DFT results

Q: What does PBEsol on r2SCAN+rVV10 geometries give for a short-circuited metal-insulator-metal stack of Pt(110), tetragonal P42/nmc ZrO2(100) and Pt(110) (8 cation planes thick, clamped to the polar phase's lattice, pseudocubic indices, fourfold axis in the plane along the polar phase's long axis, fcc Pt strained to fit the film, abrupt single-domain model) (remark: not checked against measurements; the electrode is strained by up to 5.3%; an electrode reconstructed; an electrode reconstructed in the reference capacitor)?
A: The energy relative to the same capacitor with a polar film is 35 meV per formula unit and the part of the energy relative to the polar capacitor that comes from the two interfaces and the field is -0.01 J/m².

Task: estimate the spin-polarized r2SCAN+rVV10 on geometries relaxed without spin result for a shorted capacitor of tetragonal (P42/nmc) HfO2 (100) between RuAl(110) electrodes (8 cation planes thick, clamped to the polar phase's lattice, pseudocubic indices, fourfold axis in the plane along the polar phase's long axis, CsCl-type RuAl strained to fit the film, abrupt single-domain model) (remark: not checked against measurements; the film's middle turned polar).
Answer: energy relative to the same capacitor with a polar film 23 meV per formula unit

Q: What does PBEsol with a finer k-mesh on r2SCAN+rVV10 geometries give for a HfO2(001) thin-film capacitor (monoclinic P21/c phase, Ru(0001) electrodes, short-circuited) (8 cation planes thick, clamped to the polar phase's lattice, twofold axis a along the polar phase's long axis, hcp Ru strained to fit the film, abrupt single-domain model) (remark: not checked against measurements; the electrode is strained by up to 6.4%)?
A: The energy relative to the same capacitor with a polar film is -38 meV per formula unit.

Q: What does PBEsol on r2SCAN+rVV10 geometries give for a shorted capacitor of monoclinic (P21/c) ZrO2 (001) between RuAl(110) electrodes (8 cation planes thick, clamped to the polar phase's lattice, twofold axis a along the polar phase's long axis, CsCl-type RuAl strained to fit the film, abrupt single-domain model) (remark: not checked against measurements)?
A: The energy relative to the same capacitor with a polar film is -45 meV per formula unit and the part of the energy relative to the polar capacitor that comes from the two interfaces and the field is 0.01 J/m².